Computed values

| Compound | Space group | System | Theory | Remark | Result |
|---|---|---|---|---|---|
| PdNi6Ag3Sn2 | P-3m1 | - | SevenNet-0 (machine-learned potential) | - | modulus of rigidity (Hill average) 16.80 GPa; Young's modulus (Voigt–Reuss–Hill average) 48.41 GPa; C11 184.1 GPa; C12 118.2 GPa; C13 101.1 GPa; C33 218.1 GPa |
| Cu2In3Au2 | C2/m | - | PET-MAD-S 1.6 (machine-learned potential) | - | modulus of rigidity (Hill average) 23.80 GPa; Young's modulus (Voigt–Reuss–Hill average) 65.39 GPa; isotropic Poisson ratio (VRH) 0.374; polycrystalline P-wave velocity 3.253 km s⁻¹; transverse wave speed cT in a polycrystalline solid 1.461 km s⁻¹; Debye temperature from elastic wave velocities 185.8 K |
| AgCu2PS4 | I-42m | - | N12 | - | modulus of rigidity (Hill average) 28.14 GPa; Young's modulus (Voigt–Reuss–Hill average) 75.18 GPa; C11 104.9 GPa; C12 66.69 GPa; C13 63.58 GPa |
| In3AlP2Sb2 | Amm2 | - | PET-OMAD-S (machine-learned potential) | - | modulus of rigidity (Hill average) 23.98 GPa; Young's modulus (Voigt–Reuss–Hill average) 62.67 GPa; isotropic Poisson ratio (VRH) 0.306; Vickers hardness (empirical model) 3.621 GPa; polycrystalline P-wave velocity 4.161 km s⁻¹; transverse wave speed cT in a polycrystalline solid 2.198 km s⁻¹ |
| Cs2PtC6N6 | P-31m | - | r2SCAN | - | modulus of rigidity (Hill average) 2.71 GPa; Young's modulus (Voigt–Reuss–Hill average) 7.58 GPa; C11 17.60 GPa; C12 14.70 GPa; C13 10.93 GPa |
| CuPtO3 | R-3 | - | MACE-MPA-0 (machine-learned potential) | - | modulus of rigidity (Hill average) 28.66 GPa; Young's modulus (Voigt–Reuss–Hill average) 78.30 GPa; C11 198.5 GPa; C12 85.38 GPa; C13 67.82 GPa; C33 100.0 GPa |
| MgSb2O6 | C2/m | - | CHGNet 0.3.0+D3(BJ) (machine-learned potential) | - | modulus of rigidity (Hill average) 45.90 GPa; Young's modulus (Voigt–Reuss–Hill average) 120.5 GPa; isotropic Poisson ratio (VRH) 0.313; polycrystalline P-wave velocity 5.605 km s⁻¹; transverse wave speed cT in a polycrystalline solid 2.926 km s⁻¹; Debye temperature from elastic wave velocities 419.7 K |
| Co2AgCu2 | I4mm | - | PET-OMat-S (machine-learned potential) | - | modulus of rigidity (Hill average) 51.34 GPa; Young's modulus (Voigt–Reuss–Hill average) 136.9 GPa; C11 215.8 GPa; C12 79.12 GPa; C13 120.6 GPa; C33 163.7 GPa |
| RhCo2Ir2Al5 | P4/mmm | - | MACE-MPA-0 (machine-learned potential) | - | modulus of rigidity (Hill average) 113.9 GPa; Young's modulus (Voigt–Reuss–Hill average) 291.6 GPa; C11 358.1 GPa; C12 148.8 GPa; C13 158.7 GPa; C33 335.6 GPa |
| Hf2Zr4FeSn2 | Amm2 | - | MACE-MPA-0 (machine-learned potential) | doubtful: it relaxed to a cell whose proportions differ from the given one's by over 8% | modulus of rigidity (Hill average) 45.82 GPa; Young's modulus (Voigt–Reuss–Hill average) 120.2 GPa; isotropic Poisson ratio (VRH) 0.311; polycrystalline P-wave velocity 4.332 km s⁻¹; transverse wave speed cT in a polycrystalline solid 2.268 km s⁻¹; Debye temperature from elastic wave velocities 273.6 K |
| Hf2GaC | R3m | - | PET-OMAD-S (machine-learned potential) | - | modulus of rigidity (Hill average) 82.22 GPa; Young's modulus (Voigt–Reuss–Hill average) 203.7 GPa; C11 251.5 GPa; C12 73.68 GPa; C13 75.26 GPa; C33 220.0 GPa |
| YIn3AlN5 | Imm2 | on the lattice of ScIn3AlN5 | SevenNet-l3i5 (machine-learned potential) | - | modulus of rigidity (Hill average) 39.86 GPa; Young's modulus (Voigt–Reuss–Hill average) 110.2 GPa; isotropic Poisson ratio (VRH) 0.382; polycrystalline P-wave velocity 5.873 km s⁻¹; transverse wave speed cT in a polycrystalline solid 2.568 km s⁻¹; Debye temperature from elastic wave velocities 353.5 K |
| LiCoF4 | Cmmm | - | CHGNet 0.3.0 (machine-learned potential) | not the ground state | modulus of rigidity (Hill average) 15.40 GPa; Young's modulus (Voigt–Reuss–Hill average) 39.89 GPa; max. Γ phonon freq. (computed cell) 427.1 cm^-1; isotropic Poisson ratio (VRH) 0.295; polycrystalline P-wave velocity 3.893 km s⁻¹; transverse wave speed cT in a polycrystalline solid 2.099 km s⁻¹ |
| YAuPd4 | F-43m | - | r2SCAN | - | modulus of rigidity (Hill average) 56.33 GPa; Young's modulus (Voigt–Reuss–Hill average) 150.0 GPa; C11 211.9 GPa; C12 116.6 GPa; C44 62.98 GPa; isotropic Poisson ratio (VRH) 0.332 |
| MnCr2TiSe6 | R3 | - | PET-OMat-S (machine-learned potential) | - | modulus of rigidity (Hill average) 31.58 GPa; Young's modulus (Voigt–Reuss–Hill average) 80.88 GPa; C11 96.81 GPa; C12 42.16 GPa; C13 43.37 GPa; C33 102.0 GPa |
| Cd4ZnSeTe4 | Cm | - | PET-MAD-S 1.6 (machine-learned potential) | - | modulus of rigidity (Hill average) 15.12 GPa; Young's modulus (Voigt–Reuss–Hill average) 40.39 GPa; isotropic Poisson ratio (VRH) 0.336; polycrystalline P-wave velocity 3.285 km s⁻¹; transverse wave speed cT in a polycrystalline solid 1.635 km s⁻¹; Debye temperature from elastic wave velocities 171.3 K |
| Ti2CrCoPt2Al2 | F222 | - | PET-OMat-S (machine-learned potential) | - | modulus of rigidity (Hill average) 68.33 GPa; Young's modulus (Voigt–Reuss–Hill average) 180.5 GPa; max. Γ phonon freq. (computed cell) 349.9 cm^-1; total energy with respect to the P-4m2-ordered phase 45.23 meV per atom; isotropic Poisson ratio (VRH) 0.321; polycrystalline P-wave velocity 5.206 km s⁻¹ |
| Zr3Fe2Cu | Cmmm | - | PET-OMat-S (machine-learned potential) | - | modulus of rigidity (Hill average) 43.24 GPa; Young's modulus (Voigt–Reuss–Hill average) 116.5 GPa; isotropic Poisson ratio (VRH) 0.347; polycrystalline P-wave velocity 4.931 km s⁻¹; transverse wave speed cT in a polycrystalline solid 2.387 km s⁻¹; Debye temperature from elastic wave velocities 314.5 K |
| HgZn3S3Te | R3m | - | PET-MAD-S 1.6 (machine-learned potential) | - | modulus of rigidity (Hill average) 22.44 GPa; Young's modulus (Voigt–Reuss–Hill average) 59.88 GPa; C11 89.83 GPa; C12 39.52 GPa; C13 42.64 GPa; C33 118.0 GPa |
| Ti2Ni12Si7 | P-3 | - | MACE-MPA-0 (machine-learned potential) | - | modulus of rigidity (Hill average) 58.36 GPa; Young's modulus (Voigt–Reuss–Hill average) 155.8 GPa; C11 247.3 GPa; C12 115.5 GPa; C13 138.8 GPa; C33 161.7 GPa |
| SrAuTeF | P4/nmm | - | PBEsol+D3 | doubtful: the cell is unstable against strain in DFT | modulus of rigidity (Hill average) 14.42 GPa; Young's modulus (Voigt–Reuss–Hill average) 40.30 GPa; C11 108.7 GPa; C12 39.90 GPa; C13 56.57 GPa; C33 73.43 GPa |
| InB6N4P3 | Imm2 | - | PET-OMat-S (machine-learned potential) | - | modulus of rigidity (Hill average) 143.6 GPa; Young's modulus (Voigt–Reuss–Hill average) 347.7 GPa; isotropic Poisson ratio (VRH) 0.210; Vickers hardness (empirical model) 21.69 GPa; polycrystalline P-wave velocity 9.784 km s⁻¹; transverse wave speed cT in a polycrystalline solid 5.927 km s⁻¹ |
| CrCu5P | P4/mmm | - | MACE-MPA-0 (machine-learned potential) | not the ground state | modulus of rigidity (Hill average) 38.24 GPa; Young's modulus (Voigt–Reuss–Hill average) 103.8 GPa; C11 147.2 GPa; C12 103.0 GPa; C13 106.5 GPa; C33 158.8 GPa |
| TiIrCoAl | F-43m | - | MACE-MPA-0 (machine-learned potential) | - | modulus of rigidity (Hill average) 69.08 GPa; Young's modulus (Voigt–Reuss–Hill average) 187.0 GPa; C11 252.7 GPa; C12 192.6 GPa; C44 119.3 GPa; isotropic Poisson ratio (VRH) 0.353 |